Calculated properties

HSE06 (partly with r2SCAN force constants) + T-matrix and Boltzmann transport predicts that Ta on Si's site in 4H-SiC [P63mc] (4H polytype, quasi-cubic (k) Si site, charge +1, no free-carrier scattering, 1e20 defects/cm³, averaged over directions) (remark: the same calculation in r2SCAN missed its lab check on dopants that give free carriers; the defect's scattering is probably a little low; from a small supercell, whose images affect the defect strongly) has a reduction of the lattice thermal conductivity at 300 K of 71 % and an added thermal resistivity at 300 K of 5.1 m K/kW. HSE06 (partly with r2SCAN force constants) + T-matrix and Boltzmann transport gives a substitutional La impurity at the Ga site (La_Ga) in β-Ga2O3 (octahedral Ga site, neutral charge state, defect concentration 1 × 10²⁰ cm⁻³, directionally averaged) (remark: the same calculation in r2SCAN missed its lab check; probably a little high, from the phonon mesh) a reduction of the lattice thermal conductivity at 300 K of 29 % and an added thermal resistivity at 300 K of 25 m K/kW. r2SCAN + T-matrix and Boltzmann transport gives a N interstitial (N_i) in zinc-blende GeSi [F-43m, #216] (ordered structure, -1 charge state, defect concentration 1×10²⁰ cm⁻³, electron-phonon scattering neglected) (remark: this method missed its lab check on dopants that give free carriers; the real, disordered material conducts heat much less well) a reduction of the lattice thermal conductivity at 300 K of 60 % and an added thermal resistivity at 300 K of 12 m K/kW. HSE06 (partly with r2SCAN force constants) + T-matrix and Boltzmann transport predicts that a substitutional As impurity at the O site (As_O) in monoclinic HfO2 (O_3c site, off-site As, defect charge -1, N_def = 1×10²⁰ cm⁻³, scattering by carriers omitted, directional average) (remark: the same calculation in r2SCAN missed its lab check on dopants that give free carriers; the defect's scattering is probably a little low; the host's anharmonic force constants fit less well than usual) has a reduction of the lattice thermal conductivity at 300 K of 28 % and an added thermal resistivity at 300 K of 30 m K/kW. PBEsol (partly with r2SCAN force constants) + T-matrix and Boltzmann transport predicts that interstitial P in MgO [Fm-3m] (charge +3, no free-carrier scattering, 1e20 defects/cm³) (remark: the same calculation in r2SCAN missed its lab check on dopants that give free carriers; the defect's scattering is probably a little low) has a reduction of the lattice thermal conductivity at 300 K of 45 % and an added thermal resistivity at 300 K of 15 m K/kW. r2SCAN + T-matrix and Boltzmann transport predicts that a Cu interstitial (Cu_i) in zinc-blende InAs (+1 charge state, 1 × 10²⁰ defects per cm³, excluding phonon scattering by free carriers) (remark: this method missed its lab check on dopants that give free carriers; the defect's scattering is probably a little low; the host's gap nearly or wholly closes in this functional) has a reduction of the lattice thermal conductivity at 300 K of 36 % and an added thermal resistivity at 300 K of 24 m K/kW. r2SCAN + T-matrix and Boltzmann transport predicts that O on C's site in C [Fd-3m] (charge -2, no free-carrier scattering, 1e20 defects/cm³) (remark: this method missed its lab check on dopants that give free carriers) has a reduction of the lattice thermal conductivity at 300 K of 72 % and an added thermal resistivity at 300 K of 1.1 m K/kW. PBEsol (partly with r2SCAN force constants) + T-matrix and Boltzmann transport predicts that interstitial Zn in diamond-cubic Ge [Fd-3m] (neutral, 1e20 defects/cm³) (remark: the same calculation in r2SCAN missed its lab check; from a small supercell, whose images affect the defect strongly; the host's gap nearly or wholly closes in this functional; sensitive to a small gap between the defect's levels) has a reduction of the lattice thermal conductivity at 300 K of 37 % and an added thermal resistivity at 300 K of 12 m K/kW. PBEsol (partly with r2SCAN force constants) + T-matrix and Boltzmann transport predicts that a substitutional As impurity at the N site (As_N) in wurtzite GaN [P6_3mc, #186] (q = +1, S = 1/2, no electron-phonon scattering, defect density 1e20 cm⁻³, orientational average) (remark: the same calculation in r2SCAN missed its lab check on dopants that give free carriers; the defect's scattering is probably a little low; leaves out scattering by the defect's spin or reorientation; rough, as its electronic state depends on the k-points; sensitive to a small gap between the defect's levels) has a reduction of the lattice thermal conductivity at 300 K of 60 % and an added thermal resistivity at 300 K of 6.8 m K/kW. PBEsol (partly with r2SCAN force constants) + T-matrix and Boltzmann transport predicts that a substitutional W impurity at the B site (W_B) in BN [F-43m, #216] (uncharged, spin moment 1 μB per defect, 1e20 defects per cm³) (remark: the same calculation in r2SCAN missed its lab check; leaves out scattering by the defect's spin or reorientation; from a small supercell, whose images affect the defect strongly; the force constants are rough; sensitive to a small gap between the defect's levels) has a reduction of the lattice thermal conductivity at 300 K of 70 % and an added thermal resistivity at 300 K of 2.6 m K/kW. PBEsol (partly with r2SCAN force constants) + T-matrix and Boltzmann transport predicts that a substitutional Ge impurity at the Al site (Ge_Al) in wurtzite AlN (q = +1, defect density 1×10²⁰ cm⁻³, without phonon-carrier scattering, orientational average) (remark: the same calculation in r2SCAN missed its lab check on dopants that give free carriers; the defect's scattering is probably a little low) has a reduction of the lattice thermal conductivity at 300 K of 45 % and an added thermal resistivity at 300 K of 2.6 m K/kW. PBEsol (partly with r2SCAN force constants) + T-matrix and Boltzmann transport predicts that a substitutional Ni impurity at the In site (Ni_In) in c-In2O3 (In site with S6 symmetry, charge state +1, free-carrier scattering neglected, defect concentration 1 × 10²⁰ cm⁻³) (remark: the same calculation in r2SCAN missed its lab check on dopants that give free carriers; the defect's scattering is probably a little low; the change in the bonds probably reaches beyond the atoms calculated) has a reduction of the lattice thermal conductivity at 300 K of 7.5 % and an added thermal resistivity at 300 K of 6.3 m K/kW. PBEsol (partly with r2SCAN force constants) + T-matrix and Boltzmann transport gives a substitutional B atom (B_Si) in diamond cubic Si [Fd-3m, #227] (-1 charge state, 1 × 10²⁰ defects per cm³, excluding phonon scattering by free carriers) (remark: the same calculation in r2SCAN missed its lab check on dopants that give free carriers) a reduction of the lattice thermal conductivity at 300 K of 19 % and an added thermal resistivity at 300 K of 1.8 m K/kW. PBEsol (partly with r2SCAN force constants) + T-matrix and Boltzmann transport gives a substitutional O impurity at the P site (O_P) in zinc-blende InP [F-43m, #216] (+1 charge state, 1 × 10²⁰ defects per cm³, excluding phonon scattering by free carriers) (remark: the same calculation in r2SCAN missed its lab check on dopants that give free carriers; the defect's scattering is probably a little low; the change in the bonds probably reaches beyond the atoms calculated) a reduction of the lattice thermal conductivity at 300 K of 34 % and an added thermal resistivity at 300 K of 10 m K/kW. HSE06 (partly with r2SCAN force constants) + T-matrix and Boltzmann transport predicts that Sn on Sb's site in AlSb [F-43m] (charge -1, no free-carrier scattering, 1e20 defects/cm³) (remark: the same calculation in r2SCAN missed its lab check on dopants that give free carriers; the defect's scattering is probably a little low; the change in the bonds probably reaches beyond the atoms calculated) has a reduction of the lattice thermal conductivity at 300 K of 18 % and an added thermal resistivity at 300 K of 3.3 m K/kW. r2SCAN + T-matrix and Boltzmann transport gives H on P's site in zinc-blende GaP [F-43m] (neutral, H relaxed off the site, like an interstitial beside a vacancy, 1e20 defects/cm³) (remark: this method missed its lab check) a reduction of the lattice thermal conductivity at 300 K of 69 % and an added thermal resistivity at 300 K of 21 m K/kW. PBEsol (partly with r2SCAN force constants) + T-matrix and Boltzmann transport gives a substitutional Cr impurity at the Be site (Cr_Be) in wurtzite BeO [P6_3mc, #186] (1 × 10^20 defects per cm^3, each with charge -1 and 5 unpaired electrons, no scattering by free carriers, mean over crystal directions) (remark: the same calculation in r2SCAN missed its lab check on dopants that give free carriers; the defect's scattering is probably a little low; leaves out scattering by the defect's spin or reorientation) a reduction of the lattice thermal conductivity at 300 K of 58 % and an added thermal resistivity at 300 K of 3.7 m K/kW. r2SCAN + T-matrix and Boltzmann transport predicts that S on O's site in wurtzite ZnO [P63mc] (neutral, 1e20 defects/cm³, averaged over directions) (remark: this method missed its lab check) has a reduction of the lattice thermal conductivity at 300 K of 18 % and an added thermal resistivity at 300 K of 4.6 m K/kW. r2SCAN + T-matrix and Boltzmann transport predicts that a substitutional Mg impurity at the Sn site (Mg_Sn) in tetragonal rutile SnO2 (q = -2, defect density 1×10²⁰ cm⁻³, without phonon-carrier scattering, orientational average) (remark: this method missed its lab check on dopants that give free carriers; the defect's scattering is probably a little low) has a reduction of the lattice thermal conductivity at 300 K of 21 % and an added thermal resistivity at 300 K of 5.5 m K/kW. HSE06 (partly with r2SCAN force constants) + T-matrix and Boltzmann transport gives a substitutional F impurity at the As site (F_As) in zinc-blende AlAs [F-43m, #216] (1×10²⁰ cm⁻³ neutral defects, fluorine relaxed off-site into a vacancy–interstitial-like configuration) (remark: the same calculation in r2SCAN missed its lab check) a reduction of the lattice thermal conductivity at 300 K of 70 % and an added thermal resistivity at 300 K of 23 m K/kW. PBEsol (partly with r2SCAN force constants) + T-matrix and Boltzmann transport gives an Er-for-In substitution in ZnInGaO4 (indium gallium zinc oxide) [No. 160] (ordered supercell, charge state 0, 1E+20 defects/cc, isotropic average) (remark: the same calculation in r2SCAN missed its lab check; the real, disordered material conducts heat much less well; probably a little high, from the phonon mesh) a reduction of the lattice thermal conductivity at 300 K of 9.4 % and an added thermal resistivity at 300 K of 4.5 m K/kW. HSE06 (partly with r2SCAN force constants) + T-matrix and Boltzmann transport gives a substitutional Ge impurity at the B site (Ge_B) in c-BAs (+1 charge state, 1 × 10²⁰ defects per cm³, excluding phonon scattering by free carriers) (remark: the same calculation in r2SCAN missed its lab check on dopants that give free carriers; from a small supercell, whose images affect the defect strongly) a reduction of the lattice thermal conductivity at 300 K of 87 % and an added thermal resistivity at 300 K of 4.3 m K/kW. r2SCAN + T-matrix and Boltzmann transport predicts that a substitutional Sb impurity at the B site (Sb_B) in zinc-blende BP (electrically neutral, 1x10^20 defects/cc) (remark: this method missed its lab check; rough, as its electronic state depends on the k-points) has a reduction of the lattice thermal conductivity at 300 K of 74 % and an added thermal resistivity at 300 K of 5.9 m K/kW. PBEsol (partly with r2SCAN force constants) + T-matrix and Boltzmann transport gives Ge on Sb's site in zinc-blende GaSb [F-43m] (charge -1, no free-carrier scattering, 1e20 defects/cm³) (remark: the same calculation in r2SCAN missed its lab check on dopants that give free carriers; the defect's scattering is probably a little low; the host's gap nearly or wholly closes in this functional) a reduction of the lattice thermal conductivity at 300 K of 14 % and an added thermal resistivity at 300 K of 5.7 m K/kW. PBEsol (partly with r2SCAN force constants) + T-matrix and Boltzmann transport gives a substitutional F impurity at the P site (F_P) in zinc-blende AlP (q = +2, F relaxed off-site, no electron–phonon scattering, defect density 1e20 cm⁻³) (remark: the same calculation in r2SCAN missed its lab check on dopants that give free carriers; the defect's scattering is probably a little low) a reduction of the lattice thermal conductivity at 300 K of 58 % and an added thermal resistivity at 300 K of 17 m K/kW. r2SCAN + T-matrix and Boltzmann transport gives Al on Ga's site in zinc-blende GaAs [F-43m] (neutral, 1e20 defects/cm³) (remark: this method missed its lab check) a reduction of the lattice thermal conductivity at 300 K of 14 % and an added thermal resistivity at 300 K of 3.7 m K/kW. r2SCAN + T-matrix and Boltzmann transport gives a substitutional Fe impurity at the Al site (Fe_Al) in alpha-Al2O3 (1 × 10^20 defects per cm^3, each with charge +2 and 3 unpaired electrons, no scattering by free carriers, mean over crystal directions) (remark: this method missed its lab check on dopants that give free carriers; the defect's scattering is probably a little low; leaves out scattering by the defect's spin or reorientation) a reduction of the lattice thermal conductivity at 300 K of 15 % and an added thermal resistivity at 300 K of 4.4 m K/kW.